Calculations on AsSbSe2Te in R3m with r²SCAN+rVV10 yield a mean Bader charge (Sb) of 0.99 e, a mean Bader charge (As) of 0.33 e, a mean Bader charge (Te) of -0.04 e and a mean Bader charge (Se) of -0.64 e. With r²SCAN+U, we obtain for CoNbO6Ti in P42nm a mean Bader charge (Co) of 1.59 e, a mean Bader charge (Ti) of 2.41 e, a mean Bader charge (Nb) of 2.91 e and a mean Bader charge (O) of -1.15 e. With r²SCAN, we obtain for Sn(PO4)F in Pnma a mean Bader charge (Sn) of 2.81 e, a mean Bader charge (P) of 3.92 e, a mean Bader charge (O) of -1.49 e and a mean Bader charge (F) of -0.76 e. With r²SCAN+rVV10, we obtain for Rb4P2Se9 in C2/c a mean Bader charge (Rb) of 0.82 e, a mean Bader charge (P) of 0.52 e and a mean Bader charge (Se) of -0.48 e.